Simulation summary

Calculations on La3Fe2Al3 in C2/m with DFT (r2SCAN) yield a shear modulus of 26.3 GPa, a Young's modulus of 67.9 GPa, a Poisson ratio of 0.29, a density of 5.38 g/cm³, a hydrostatic bulk modulus of 52.0 GPa and a universal anisotropy index of 4.2.